O_i in a melt-quenched a-InGaZnO4 model, dT/dt = -3 K/ps during the quench, site with a peroxo group for q = 0, binding Zn (2.05 Å) and two In (2.24, 2.26 Å) through one O, and two In (2.13, 2.17 Å) through the other
functional: HISS
remark: a learned potential made the glass; not checked against measurements, and a related check on crystals missed; a single hole may be bound too weakly; one site in one model; includes a lasting rearrangement of the glass
(1-/0) acceptor level below the conduction band: 0.74 eV
(2-/1-) double acceptor level below the conduction band: 2.00 eV
acceptor ionization energy (1-/0): 2.85 eV
(2-/1-) double acceptor level above the valence band: 1.60 eV